Compound & Symmetry & System & Functional & Remark & Result & experiment \\
\hline
TiSeTe & - & two-dimensional structure, cell parameters taken from MoSeTe & DFT (r2SCAN) & - & density of states within about 0.2 eV of the Fermi level 0.647 states/eV per atom & - \\
Pd2Ge & P63/mmc & - & LAK & - & density of states within about 0.2 eV of the Fermi level 0.457 states/eV per atom & - \\
Zr6NiTe2 & P-62m & ε_biax = -2.4% in the (10-10) plane & optB88-vdW & - & density of states within about 0.2 eV of the Fermi level 0.619 states/eV per atom & - \\
Ni2PdIn3 & Cmmm & under 12 GPa & DFT-PBEsol & - & density of states within about 0.2 eV of the Fermi level 0.447 states/eV per atom & - \\
SnGeSi & P3m1 & -3% [11-20] uniaxial strain & DFT (r2SCAN) & - & density of states within about 0.2 eV of the Fermi level 0.026 states/eV per atom; energy relative to the unstrained cell 8.304 meV/atom; uniaxial stress, positive in tension -3.512 GPa & - \\
MnAu4 & I4/m & - & DFT-PBE & - & density of states within about 0.2 eV of the Fermi level 0.326 states/eV per atom; spin polarisation near the Fermi level -9.65 %; largest spin moment on one atom 3.984 μB; Drude plasma energy (mean over directions) 6.481 eV; Drude plasma energy (in the basal plane) 6.594 eV; Drude plasma energy (along c) 6.248 eV & ordered moment = 4.15 μB (for Mn, ordered alloy) \\
BaSi2 & P6/mmm & - & rSCAN & - & density of states within about 0.2 eV of the Fermi level 0.628 states/eV per atom; mean Fermi velocity 5.666 10⁵ m/s & - \\
L12 ScPt3 & Pm-3m & - & DFT-PBEsol & - & density of states within about 0.2 eV of the Fermi level 0.704 states/eV per atom; mean Fermi velocity 3.815 10⁵ m/s; shear modulus (Hill average) 107.4 GPa; Young's modulus (Hill average) 278.8 GPa; elastic constant C11 331.2 GPa; elastic constant C12 178.7 GPa & - \\
Sr2HfRuO6 & P4/mmm & under 5 GPa & DFT (r2SCAN) & - & density of states within about 0.2 eV of the Fermi level 0.170 states/eV per atom; spin polarisation near the Fermi level -90.98 %; largest spin moment on one atom 1.468 μB & - \\
LiHgSn & P63/mmc & - & DFT-PBEsol & doubtful & density of states within about 0.2 eV of the Fermi level 0.417 states/eV per atom & - \\
Heusler FeCo2Ge & Fm-3m & under 10 GPa & DFT-PBE & doubtful & density of states within about 0.2 eV of the Fermi level 0.841 states/eV per atom; spin polarisation near the Fermi level -55.31 % & - \\
ErMn2AlAs & I4mm & - & DFT (r2SCAN) & - & density of states within about 0.2 eV of the Fermi level 1.373 states/eV per atom; spin polarisation near the Fermi level -65.57 %; largest spin moment on one atom 2.698 μB & - \\
Sn4C3Ge & P3m1 & under 2 GPa & SCAN & - & density of states within about 0.2 eV of the Fermi level 0.229 states/eV per atom & - \\
Pb2TiNbO6 & Pmm2 & - & DFT (LDA) & - & density of states within about 0.2 eV of the Fermi level 0.240 states/eV per atom & - \\
Rh & - & under 10 GPa & WC & - & density of states within about 0.2 eV of the Fermi level 1.237 states/eV per atom; mean Fermi velocity 6.379 10⁵ m/s & - \\
cubic Laves phase LuAl2 & - & - & DFT (r2SCAN) & doubtful & density of states within about 0.2 eV of the Fermi level 0.575 states/eV per atom & - \\